Cu6TaVTe8 (P-4m2), +3% biaxial strain in the (110) plane by TASK => theoretical direct gap Eg,dir 1.085 eV
Nb₂VW (P4/mmm) by HSE06 hybrid DFT => E_f 0.03 eV atom⁻¹